Calculated properties

At the PBEsol on HSE06 geometries level, a strontium–niobium defect pair (Sr_Hf–Nb_Hf) in monoclinic hafnium dioxide (charge 0, spin 1/2, about C1 symmetry, nucleus: Hf with 7 O at 1.97 to 2.41 Å, 2.09 Å from the atom with the most spin) (remark: this charge is never the stable one; the isotropic part lacks core polarization) shows a ¹⁷⁷Hf isotropic hyperfine parameter a_iso of -16.4 MHz and a dipolar ¹⁷⁷Hf hyperfine coupling constant T (A∥ = a_iso + 2T) of -0.93 MHz.